Computed values

scalar-relativistic r²SCAN run on single gas-phase pair of neutral Mg and Al atoms, lowest electronic state found, positive if the Al end is positive finished: dipole moment (2.4 Å apart) = -1.38 D, dipole moment (2.6 Å apart) = -1.42 D
CCSD(T)//ωB97X-D3(BJ) run on gaseous Rh(CO)2, name: dicarbonylrhodium (remark: not checked against measurements) finished: vertical ionization energy = 8.19 eV, vertical electron affinity = 1.57 eV, adiabatic electron affinity = 2.23 eV, anion vertical detachment energy = 2.55 eV
r2SCAN run on amorphous In-Ga-Zn-O (In:Ga:Zn = 3:1:1), O atom (bonded to 3 In; to 4 In without the defect; 2.57 Å from the defect) at an O vacancy holding two H (charge +2; as one H on metal and a hydroxyl; the missing O was bonded to 3 In; nearest metals In at 1.8 Å, In at 2.5 Å, In at 2.7 Å, Zn at 3.3 Å and In at 3.5 Å) (remark: such values missed their lab check; a learned potential made the glass) finished: quadrupole coupling C_Q of ¹⁷O = 3.10 MHz, field-gradient asymmetry η = 0.77
ωB97M-V//PBE0-D3(BJ) run on the gas-phase reaction AlCl2(OEt) → AlCl2(OH) + C2H4 (remark: not checked against measurements) finished: reaction enthalpy at 298 K = 53.2 kJ/mol, Gibbs energy of reaction at 298 K and 1 bar = 9 kJ/mol, Gibbs energy of reaction at 500 K and 1 bar = -24 kJ/mol, Gibbs energy of reaction at 700 K and 1 bar = -57 kJ/mol
spin-polarized r²SCAN+rVV10 on geometries relaxed without spin run on ferroelectric Pca2_1 Hf₀.₅Zr₀.₅O₂(001) film sandwiched between Ti-terminated TiN(111) electrodes under short-circuit conditions, 8 cation planes thick, ordered alloy, rock-salt TiN strained to fit the film, abrupt single-domain model, polarization counted from cubic fluorite, with 1/2 N added for each outermost cation at its top interface (remark: not checked against measurements) finished: energy difference between the polarities (polarized up minus down) = 0.03 J/m²
r²SCAN-D4/SMD//B3LYP-D4 run on reaction Si(CH₃)₂(NH₂)(NHSiH₃) + H₂O → Si(OH)(CH₃)₂(NH₂) + SiH₃(NH₂) in aqueous solution, undissociated molecules at 1 mol/L in pure water, no explicit solvent (remark: checked against only a few measurements) finished: Gibbs energy of reaction at 25 °C = -43.4 kJ/mol
transition-state theory on HSE06-D3(BJ)//r²SCAN+rVV10 run on fluorinated m-ZrO₂(1̄11) with 18.0 F/nm², ligand transfer F* + GaCl3 → Cl* + GaFCl2, which hands Cl to a top Zr atom (originally bonded to 5 F and 3 O), 1.33 nm² cell (remark: r2SCAN+rVV10 missed its lab check on barriers; a higher saddle may lie on the way; a lower path may exist; other bonds change too; the barrier may be largely the molecule's release from another site; the products lie above the transition state; the starting site has a lower form; the surface is metastable, as it has a lower form) finished: log10 of the rate of crossing the barrier in s⁻¹ (from the gas at 1 Torr, per free site, 250 °C) = 3.3, log10 of the rate of crossing the barrier in s⁻¹ (from the gas at 1 Torr, per free site, 350 °C) = 2.9, log10 of the rate constant of crossing the barrier in s⁻¹ (from the adsorbed state, 150 °C) = 3.3, log10 of the rate constant of crossing the barrier in s⁻¹ (from the adsorbed state, 250 °C) = 5.0, log10 of the rate constant of crossing the barrier in s⁻¹ (from the adsorbed state, 350 °C) = 6.2
rev-vdW-DF2 run on CH₂CC adspecies on the Si-terminated (011) surface of PtSi (cell axes b < a < c) (remark: this method missed its lab check) finished: formation energy (against CH4(g) and H2(g)) = 4.12 eV
r²SCAN+rVV10 run on amorphous silicon oxycarbide with 9% C and no H (modelled as Si42C10O64), one triplet O2 molecule, at one cell's bottleneck, in a ring of 6 Si, 1 C and 5 O atoms, centred 1.7 Å from the nearest atom of the undisturbed glass, closest contact O to O 2.31 Å (remark: not checked against measurements; the glass is a bond-switching model; the search can miss sites where the gas takes an electron or reacts) finished: barrier to permeation (highest point of the easiest path through the glass, relative to the free gas) = 2.12 eV, barrier to diffusion (highest point of the easiest path through the glass, relative to the lowest site) = 2.45 eV, zero-point correction to the barrier to permeation = 0.07 eV
LAK on r²SCAN geometries run on amorphous In-Ga oxide (In:Ga = 1:1), O atom (bonded to 2 In and 1 Ga; 2.95 Å from the defect) at an O vacancy (charge 0; the missing O was bonded to 2 In and 1 Ga; nearest metals Ga at 1.5 Å, In at 1.7 Å, In at 2.7 Å, Ga at 3.1 Å and Ga at 3.2 Å) (remark: such values missed their lab check; a learned potential made the glass) finished: quadrupole coupling C_Q of ¹⁷O = 4.96 MHz
PBEsol run on wurtzite GaN with 2.08% of the anions replaced by As, stress-free, Ga48N47As cell, single domain (remark: not checked against measurements) finished: elastic constant C11 = 334 GPa, elastic constant C12 = 124 GPa, elastic constant C13 = 90 GPa, elastic constant C33 = 372 GPa, elastic constant C44 = 89 GPa
HSE06 on r²SCAN+rVV10 geometries run on 1L-MoS₂ on polar 1L-CuInP₂Se₆, 2×2 on 1×1 cells, the polar layer strained to fit, the polar layer's dipole towards MoS2, which lies on its side with the Cu (remark: not checked against measurements) finished: calculated band gap = 1.8 eV
HSE06 on r²SCAN+rVV10 geometries run on (Si_Al, C_N) defect pair at the 180° domain wall parallel to (112̄0) in hexagonal wurtzite AlN, the armchair inversion boundary, charge 0, defect at (0.333, 0.667, 0) and (-0.333, 0.333, 0) of the non-polar parent's cell, one defect per 107 Å² of wall, wall moving held flat (remark: not checked against measurements) finished: highest overall climb for the wall to pass the defect (easier direction) = 2.430 eV, highest overall climb for the wall to pass the defect (harder direction) = 2.466 eV, barrier for the same area of wall without the defect = 2.017 eV
scalar-relativistic Hartree-Fock run on single gas-phase pair of neutral Kr and Bi atoms, lowest electronic state found, relative to the separate atoms (remark: not checked against measurements; lacks spin-orbit coupling, which matters here) finished: interaction energy (1.8 Å apart) = 16.96 eV, interaction energy (2 Å apart) = 9.353 eV, interaction energy (2.2 Å apart) = 5.571 eV, interaction energy (2.4 Å apart) = 3.699 eV, interaction energy (2.6 Å apart) = 2.432 eV, interaction energy (2.8 Å apart) = 1.466 eV
RPBE//rev-vdW-DF2 run on CH₃N(CH₂)CH₃* → CH₃N(CH)CH₃* + H* on Al/Ni-terminated NiAl(110) finished: activation barrier from the adsorbed reactant = 0.85 eV
ωB97M-V//r²SCAN+rVV10 with a CCSD(T) cluster correction run on Si(110):Cl, reaction PH3(g) + Cl* → PH2* + HCl(g) (exchange with a surface group; the two bonds swap partners) at a surface Si atom, 1.25 nm² cell (remark: not checked against measurements; includes the strain of a crowded layer) finished: adsorption energy before reaction (negative if bound) = -0.20 eV, reaction energy (from the separated reactants to the separated products) = 0.43 eV, reaction energy (from the separated reactants to the adsorbed products, before desorption) = 0.26 eV, desorption energy of the gaseous product = 0.17 eV
scalar-relativistic LDA run on single gas-phase pair of neutral Ga and Kr atoms, lowest electronic state found, relative to the separate atoms (remark: not checked against measurements) finished: interaction energy (0.25 Å apart) = 11272.0 eV, interaction energy (0.3 Å apart) = 7309.9 eV, interaction energy (0.35 Å apart) = 4864.0 eV, interaction energy (0.4 Å apart) = 3396.1 eV, interaction energy (0.45 Å apart) = 2429.4 eV, interaction energy (0.5 Å apart) = 1769.8 eV
r²SCAN-D4//ωB97X-D3(BJ) run on gas-phase silylation reaction RhCl(CO)₂ + SiH₄ → Rh(SiH₃)(CO)₂ + HCl (remark: not checked against measurements) finished: reaction enthalpy at 298 K = 37.1 kJ/mol
ωB97X-D3(BJ) run on gaseous AuF⁺, doublet, cation of: gold monofluoride finished: zero-point energy = 0.035 eV, harmonic wavenumber = 568 cm-1
scalar-relativistic MP2 run on an isolated pair of neutral He and Bi atoms, lowest electronic state found, relative to the separate atoms (remark: not checked against measurements; lacks spin-orbit coupling, which matters here) finished: interaction energy (1.2 Å apart) = 13.22 eV, interaction energy (1.3 Å apart) = 9.127 eV, interaction energy (1.4 Å apart) = 6.491 eV, interaction energy (1.5 Å apart) = 4.786 eV, interaction energy (1.6 Å apart) = 3.681 eV, interaction energy (1.8 Å apart) = 2.495 eV
r2SCAN run on α-quartz SiO2 (P3221), Be on Si's site, net spin 0 μB at charge 0 and 1 μB at charge -1 (remark: the spin is unsure; a lower electronic state was found; such energies were too low in their lab check) finished: vertical emission energy if radiative (electron capture at charge 0) = 1.01 eV, vertical photoionization energy (electron release from charge -1) = 6.36 eV, vertical emission energy if radiative (hole capture at charge -1) = 0.25 eV, vertical photoionization energy (hole release from charge 0) = 5.60 eV
r²SCAN+rVV10 run on bare ruthenium(0001), reaction Ru(cymene)(chd) → C16H21Ru* + H* (by C-H scission; Ru(cymene)(chd) = (1,3-cyclohexadiene)(p-cymene)ruthenium) at a full inhibitor layer of acetylacetone (enol) (bound by Hacac → C5H7O2* + ½ H2; 2.5 per nm²), less one molecule per cell,, 1.57 nm² cell finished: reacting C-H distance at the transition state = 1.61 Å, reacting H-Ru distance at the transition state = 1.62 Å, reacting C-Ru distance at the transition state = 2.17 Å
RPBE run on grain boundary diffusion of Ni along the Σ5 (310)[001] symmetric tilt grain boundary in fcc Cu (remark: the same calculation in r2SCAN missed its lab check) finished: activation energy including any defect formation (along [001]) = 0.67 eV, activation energy including any defect formation (along [1-30]) = 1.05 eV, activation energy in the easiest direction minus the bulk's = -1.30 eV, activation energy in the easiest direction minus the bulk's, plus the segregation energy = -1.31 eV
HSE06 run on 3C-SiC, Rh_Si, in its lowest form at each charge (remark: not checked against measurements) finished: isotropic principal value of the elastic dipole (positive if it expands the crystal) (charge +1, Fermi level at the valence band top) = 5.9 eV
optB86b-vdW on r²SCAN geometries run on hexagonal TaN (P6̄m2), Ag impurity, rich limits set by the pure elements or spontaneous vacancies, ignoring other compounds (remark: the same calculation in r2SCAN missed its lab check) finished: equilibrium activation energy of diffusion by Ta vacancies, from its most stable site (Ta-rich) = 6.10 eV, equilibrium activation energy of diffusion by Ta vacancies, from its most stable site (N-rich) = 3.43 eV
r²SCAN+rVV10 run on amorphous HfO₂ surface with an OH density of 6.7 nm⁻², tetrakis(dimethylamido)hafnium adsorbed on a full inhibitor layer of iodoethane (bound by EtI → C2H5* + I*; 1.7 per nm²), 1.19 nm² cell (remark: crowded by its periodic images; one patch of a glass that a learned potential made) finished: shortest distance from the molecule's Hf to an inhibitor's I = 3.16 Å, shortest distance from the molecule's Hf to the surface's O = 2.32 Å, shortest distance from the molecule's N to the surface's Hf = 2.27 Å, height of the precursor's Hf above the undisturbed layer's top heavy atom = 0.8 Å, net Bader charge of the adsorbed molecule = 0.03 e
HISS run on wurtzite GaN (P63mc), Cd on Ga's site next to a vacancy of N, net spin 1 μB at charge +1 and 0 μB at charge 0 (remark: one charge is never the lowest (negative U); such values missed their lab check) finished: relaxation energy (charge +1, from the geometry of charge 0) = 0.84 eV, Huang Rhys factor (charge +1, from the geometry of charge 0) = 36, effective phonon energy (charge +1, along the +1/0 configuration coordinate) = 20 meV, relaxation energy (charge 0, from the geometry of charge +1) = 0.96 eV, Huang Rhys factor (charge 0, from the geometry of charge +1) = 36, effective phonon energy (charge 0, along the +1/0 configuration coordinate) = 24 meV
r²SCAN+rVV10 on r²SCAN geometries run on extra Mg atom in densified amorphous SiO₂, charge +2, Fermi level at mid-gap, mean over cells' lowest sites (remark: not checked against measurements; the glass is a bond-switching model) finished: solution energy (against bulk Mg) = -0.77 eV, solution energy (against a free Mg atom) = -2.59 eV
r2SCAN run on InGaZnO₄ quenched into the amorphous state at 3 K ps⁻¹, Ga atom (bonded to 4 O; 2.62 Å from the defect) at an O vacancy holding one H (charge -1; as H on metal; the missing O was bonded to 2 In and 1 Ga; nearest metals Ga at 1.7 Å, In at 1.8 Å, In at 2.2 Å, Ga at 3.3 Å and Zn at 3.5 Å) (remark: not checked against measurements; a learned potential made the glass; it may ionize in a larger cell; metals trap two of the electrons, and in HSE06 such forms are almost never as stable as charge +1; without the cell's charged background, about 0.2 eV higher per unit of positive charge; with the core hole its sign may differ) finished: initial-state Ga 1s binding-energy shift (relative to its element's mean in the defect-free film) = -0.01 eV, initial-state Ga 1s binding-energy shift (relative to the same atom without the defect) = -0.07 eV
LC-ωPBE run on Si dangling-bond defect of the Si_2O≡Si type near the interface of Al₂O₃ on Si(001), 0.6 Å into the Si from interface 1, the upper (001) face of Si against Al2O3, total charge 0, reaction: Si• + HF → Si-F + H (remark: one path at one site in one model; a route with other bond changes is lower; the released atom ends up bonded, not free; not checked against measurements) finished: energy of the transition state relative to the neutral dangling bond alone and HF in the gas = 1.39 eV
CCSD(T)//ωB97X-D3(BJ) run on dissociative attachment process e + HfCl₃(OH) → Cl⁻ + HfCl₂(OH) in the gas phase (remark: not checked against measurements) finished: thermochemical threshold energy at 0 K = 1.72 eV
r²SCAN+rVV10 run on magnesium- and tungsten-codoped wurtzite GaN, with 6.25% and 2.08% of cation sites occupied, respectively, stress-free, one quasi-random Ga44Mg3WN48 cell finished: effective coordination number of N = 3.9, mean bond length of N = 1.948 Å